Within r²SCAN+rVV10, perovskite-type SrTiO₃ (R3c phase, (111) film, biaxial strain of 0%, a ≤ b ≤ c in pseudocubic notation) (remark: not checked against measurements; functionals disagree on whether it's polar; the cell is polar, so this may be a frozen ferroelectric's response; its symmetry isn't settled; omits the quantum motion that keeps real SrTiO3 non-polar) is found to have an ionic polarization from formal charges of 8.6 μC/cm².
Within DFT (PBEsol), rutile-structured TiO₂ with 2 aluminum substituted for titanium and 1 missing oxygen atom per 8 formula units (lowest-energy arrangement considered, -1% biaxial epitaxial strain, (110) film, space group Cm, No. 8, ideal rutile axes ordered a ≤ b) (remark: not checked against measurements; the cell is polar, so this may be a frozen ferroelectric's response; undoped rutile TiO2 comes out much too soft; includes local shifts around the defects) is found to have an ionic polarization from formal charges of 15.6 μC/cm².
Within DFT (PBEsol), perovskite-type BaTiO₃ ((110) layer biaxially strained by 0%, R3m space group, pseudocubic a axis no longer than b) (remark: not checked against measurements; the cell is polar, so this may be a frozen ferroelectric's response) is found to have an ionic polarization from formal charges of 22.8 μC/cm².
Within DFT (PBEsol), rutile TiO2 with 2 Al for Ti and 1 O vacancy in 16 formula units (lowest arrangement found, stress-free, space group Cm, the ideal rutile cell's axes a ≤ b) (remark: not checked against measurements; functionals disagree on whether it's polar; the cell is polar, so this may be a frozen ferroelectric's response; undoped rutile TiO2 comes out much too soft; includes local shifts around the defects) is found to have an ionic polarization from formal charges of 10.4 μC/cm².
Within DFT (PBEsol), Ga-substituted CaTiO₃ perovskite (2 Ga replacing Ti, 1 O vacancy, 8-f.u. cell) (Pm-symmetry configuration, lowest in energy of those found, stress σ = 0, pseudocubic directions with c ≥ b ≥ a) (remark: not checked against measurements; the cell is polar, so this may be a frozen ferroelectric's response; includes local shifts around the defects) is found to have an ionic polarization from formal charges of 3.5 μC/cm².
Within DFT (PBEsol), a rutile TiO₂ supercell (8 formula units) with 1 Hf substituting for Ti ((110)-oriented film, pseudomorphic on SnO₂, P1 symmetry, axes of the ideal rutile cell with a ≤ b) (remark: not checked against measurements; functionals give different space groups; for one orientation of the dopants; the cell is polar, so this may be a frozen ferroelectric's response; undoped rutile TiO2 comes out much too soft; includes local shifts around the defects) is found to have an ionic polarization from formal charges of 24.3 μC/cm².
Within r²SCAN+rVV10, a SrTiO₃-based perovskite alloy with 1 La on the Sr sublattice and 1 Al on the Ti sublattice per 4 formula units (lowest-energy arrangement identified, (110) epitaxial film, biaxial misfit strain 0%, P1, apc ≤ bpc) (remark: not checked against measurements; for one orientation of the dopants; the cell is polar, so this may be a frozen ferroelectric's response; its symmetry isn't settled; omits the quantum motion that keeps real SrTiO3 non-polar; includes local shifts around the defects) is found to have an ionic polarization from formal charges of 1.1 μC/cm².
Within r²SCAN+rVV10, a perovskite-type SrTiO₃/CaTiO₃ superlattice with (111) interfaces (alternating 1 and 3 cation layers, stress-free, space group P21, pseudocubic axes with a ≤ b ≤ c) (remark: not checked against measurements; functionals disagree on how polar it is; the cell is polar, so this may be a frozen ferroelectric's response; omits the quantum motion that keeps real SrTiO3 non-polar) is found to have an ionic polarization from formal charges of 6.1 μC/cm².
Within DFT (PBEsol), perovskite-type CaTiO₃ ((111) film at +2% biaxial strain, space group Pc, pseudocubic axes a ≤ b ≤ c) (remark: not checked against measurements; the cell is polar, so this may be a frozen ferroelectric's response) is found to have an ionic polarization from formal charges of 14.9 μC/cm².
Within DFT-LDA, Zr-doped SrTiO₃ perovskite (5 Zr replacing Ti per 8 f.u.) (one SQS realization, zero-stress geometry, s.g. P1, a ≤ b ≤ c in pseudocubic notation) (remark: not checked against measurements; the cell is polar, so this may be a frozen ferroelectric's response; omits the quantum motion that keeps real SrTiO3 non-polar; includes local shifts around the defects) is found to have an ionic polarization from formal charges of 7.5 μC/cm².
Within r²SCAN+rVV10, a TiO₂/ZrO₂ superlattice (rutile phase, (100) stacking) (monoclinic Pc, 2:2 cation planes per period, zero-stress geometry, ideal rutile frame) (remark: not checked against measurements; the cell is polar, so this may be a frozen ferroelectric's response; undoped rutile TiO2 comes out much too soft) is found to have an ionic polarization from formal charges of 21.5 μC/cm².
Within DFT (PBEsol), a TiO₂/ZrO₂ superlattice (rutile phase, (110) stacking) (1 cation planes alternating with 3, at zero stress, Pm space group, undistorted rutile axes ordered a ≤ b) (remark: not checked against measurements; the cell is polar, so this may be a frozen ferroelectric's response; undoped rutile TiO2 comes out much too soft) is found to have an ionic polarization from formal charges of 8.9 μC/cm².
Within r²SCAN+rVV10, rutile TiO₂ ((111) film clamped to the lattice of SnO2, space group Cc, the ideal rutile cell's axes a ≤ b) (remark: not checked against measurements; the cell is polar, so this may be a frozen ferroelectric's response; undoped rutile TiO2 comes out much too soft) is found to have an ionic polarization from formal charges of 27.5 μC/cm².
rutile-structured TiO₂ with 2 aluminum substituted for titanium and 1 missing oxygen atom per 8 formula units (lowest arrangement found, (110) film strained 50% of the way to the lattice of SnO2, space group P1, the ideal rutile cell's axes a ≤ b) was studied in r²SCAN+rVV10 (remark: not checked against measurements; functionals disagree on whether it's polar; the cell is polar, so this may be a frozen ferroelectric's response; undoped rutile TiO2 comes out much too soft; includes local shifts around the defects), where its ionic polarization from formal charges equals 20.3 μC/cm².
Within DFT-LDA, Ba-doped SrTiO₃ perovskite (4 Ba replacing Sr per 8 f.u.) (one quasi-random cell, (001) film at -3% biaxial strain, space group P42mc, pseudocubic axes a ≤ b) (remark: not checked against measurements; for one orientation of the dopants; the cell is polar, so this may be a frozen ferroelectric's response; omits the quantum motion that keeps real SrTiO3 non-polar; includes local shifts around the defects) is found to have an ionic polarization from formal charges of 32.9 μC/cm².
RP-structured Sr₅Ti₄O₁₃ ((001) film at +3% biaxial strain, space group Cmc21, the ideal Ruddlesden-Popper cell's axes a ≤ b) was studied in r²SCAN+rVV10 (remark: not checked against measurements; the cell is polar, so this may be a frozen ferroelectric's response), where its ionic polarization from formal charges equals 24.1 μC/cm².
a SrTiO₃-based perovskite alloy with 1 Zn on the Ti sublattice and 2 La on the Sr sublattice per 8 formula units (most stable configuration found, fully relaxed, P1 symmetry, pseudocubic a ≤ b ≤ c) was studied in r²SCAN+rVV10 (remark: not checked against measurements; the cell is polar, so this may be a frozen ferroelectric's response; omits the quantum motion that keeps real SrTiO3 non-polar; includes local shifts around the defects), where its ionic polarization from formal charges equals 10.6 μC/cm².
perovskite SrTiO3 with 3 Ba for Sr in 4 formula units (lowest arrangement found, (001) film at +2% biaxial strain, space group Pmm2, pseudocubic axes a ≤ b) was studied in DFT-LDA (remark: not checked against measurements; for one orientation of the dopants; the cell is polar, so this may be a frozen ferroelectric's response; omits the quantum motion that keeps real SrTiO3 non-polar; includes local shifts around the defects), where its ionic polarization from formal charges equals 25.4 μC/cm².
Zr-doped CaTiO₃ perovskite (6 Zr replacing Ti per 8 f.u.) (one SQS realization, zero-stress geometry, s.g. P21, a ≤ b ≤ c in pseudocubic notation) was studied in DFT-LDA (remark: not checked against measurements; the cell is polar, so this may be a frozen ferroelectric's response; includes local shifts around the defects), where its ionic polarization from formal charges equals 5.2 μC/cm².
perovskite SrTiO3 with 6 Ca for Sr in 8 formula units (one quasi-random cell, stress-free, space group P42mc, pseudocubic axes a ≤ b ≤ c) was studied in r²SCAN+rVV10 (remark: not checked against measurements; the perovskite cell's tilts and polarity may come from its cation order; the cell is polar, so this may be a frozen ferroelectric's response; omits the quantum motion that keeps real SrTiO3 non-polar; includes local shifts around the defects), where its ionic polarization from formal charges equals 23.1 μC/cm².
Within r²SCAN+rVV10, a rutile TiO₂ supercell (8 formula units) with 1 Al substituting for Ti and 1 F for O (minimum-energy arrangement among those tried, (110) film, biaxial in-plane strain = +2%, P1, ideal rutile coordinate system with a ≤ b) (remark: not checked against measurements; the cell is polar, so this may be a frozen ferroelectric's response; undoped rutile TiO2 comes out much too soft; includes local shifts around the defects) is found to have an ionic polarization from formal charges of 2.2 μC/cm².
Within DFT-LDA, rutile-structured TiO₂ with 2 erbium substituted for titanium and 1 missing oxygen atom per 12 formula units (space group P1, lowest-energy configuration sampled, fully relaxed at zero pressure, a ≤ b in the parent rutile frame) (remark: not checked against measurements; the rutile cell can't hold a distortion that may lower it; functionals disagree on whether it's polar; the cell is polar, so this may be a frozen ferroelectric's response; undoped rutile TiO2 comes out much too soft; includes local shifts around the defects) is found to have an ionic polarization from formal charges of 9.0 μC/cm².
Within r²SCAN+rVV10, rutile TiO₂ with 1 Ti replaced by Be and 2 interstitial hydrogen in a supercell of 16 formula units (space group P1, lowest-energy configuration sampled, fully relaxed at zero pressure, a ≤ b in the parent rutile frame) (remark: not checked against measurements; the rutile cell is partly reconstructed; the rutile cell can't hold a distortion that may lower it; the cell is polar, so this may be a frozen ferroelectric's response; undoped rutile TiO2 comes out much too soft; includes local shifts around the defects) is found to have an ionic polarization from formal charges of 14.8 μC/cm².
Zr-doped SrTiO₃ perovskite (1 Zr replacing Ti per 4 f.u.) (stress-free, space group P1, pseudocubic axes a ≤ b ≤ c) was studied in DFT (PBEsol) (remark: not checked against measurements; the cell is polar, so this may be a frozen ferroelectric's response; omits the quantum motion that keeps real SrTiO3 non-polar; includes local shifts around the defects), where its ionic polarization from formal charges equals 14.5 μC/cm².